Computed values

Task: estimate the r2SCAN+rVV10 result for Pm-3m TmIn3(100) on a Fm-3m calcium oxide (100) substrate (remark: this method failed a lab check: work of separation).
Answer: interfacial work of separation 0.761 J/m²